With r2SCAN+rVV10, we obtain for the reaction Ge-H* + MoCl5 → Ge-MoCl4* + HCl on 2×1-reconstructed Ge(100) with both atoms of each dimer terminated by one H apiece (cell footprint 1.28 nm²) an interatomic distance across the newly formed Mo–Ge bond in the relaxed product of 2.56 Å.
With r2SCAN+rVV10, we obtain for the reaction MoO2Cl2 → MoO2Cl* + Cl* (opening one of the surface's Si-Ge bonds) on Si0.5Ge0.5(100)-(2×1) slab with one H adsorbed on each atom of the surface dimers (cell footprint 1.22 nm²) (remark: one random arrangement of the alloy) an interatomic distance across the newly formed Mo–Ge bond in the relaxed product of 2.57 Å and an interatomic distance across the newly formed Cl–Si bond in the relaxed product of 2.07 Å.